DFT results

Within r2SCAN+rVV10, the reaction O-Zr(NMe2)3* + O3 → O-Zr(NMe2)2(NMeCH2-OOOH)* (oxidant's insertion; following O-H* + Zr(NMe2)4 → O-Zr(NMe2)3* + HNMe2; the grafted Zr is bonded to one O and one OH of the surface) on hydroxylated α-cristobalite SiO₂(101) with 4.9 single silanols per nm² (1.63 nm² surface cell) (remark: other bonds change too; the starting surface has a lower form) is found to have a ZPE correction to the transition state energy, referenced to the separated reactants of -0.10 eV and a zero-point vibrational contribution to the energy of reaction, with the separated reactants as the zero of energy and the product as the final state of 0.14 eV.

A C atom (bonded to H, N and C; one of 2 alike) of intact adsorbed pyridine on clean Cu₂O(111) (adsorbed at an areal density of 0.81/nm²) was studied in PBEsol ΔSCF on r2SCAN+rVV10 geometries (remark: its lab check passed, but had no case like this; another termination may be more stable; the surface is metastable, as it has a lower form; includes a rearrangement of the slab; less sure, as electrons probably drifted into a level that the hole pulls down), where its C 1s binding energy (referenced to the vacuum level of the adsorbate-free surface, calibrated to one measured line) equals 291.23 eV.